DFT results

1. monoclinic Ti8Co6PdPt in P2/m, no. 10: PBEsol+DMFT largest lasting moment of a d shell in the paramagnet 0.584 μB, largest instantaneous moment of a d shell 1.635 μB, mass enhancement of the quasiparticles 1.656
2. hexagonal ZrHfGa4 in P6/mmm, no. 191: HSE density of states within about 0.2 eV of the Fermi level 0.134 states/eV per atom
3. Na2MgSiS4 in I-42m: r²SCAN mean electron mass 0.28 m_e
4. IrCo3Ni in Imm2, -2% biaxial strain in the (010) plane: PBEsol+DMFT theoretical band gap 0.00 eV
5. tetragonal Sr4ZnO5 in I4/m, no. 87: GGA-PBEsol theoretical smallest direct gap 2.627 eV
6. cubic ZnCdAl4O8 in F-43m, no. 216, pressurized to 8 GPa: HSE theoretical smallest direct gap 5.288 eV
7. AgSnGaF6 in P3, +0.75% biaxial strain in the (0001) plane: HSE06+BSE binding energy of the lowest direct exciton 2.138 eV, energy of the lowest bright exciton 4.479 eV, refractive index at 589 nm with excitons 1.907
8. graphite (C) in P63/mmc: HISS theoretical band gap 0.00 eV; vs experiment: band gap 0.0 eV (graphite, 0 K)